compound  system  functional  remark  net spin on all the Mg atoms [electrons]  net spin on all the O atoms [electrons]  net spin on all the Sc atoms [electrons]
rock-salt magnesia  (V_Mg–Sc_Mg) defect complex, net charge 0, electron spin 1/2, roughly Cs local symmetry  PBEsol on HSE06 geometries  HSE06, which gave the structure, may spread the hole too far  -0.01  1.01  0.00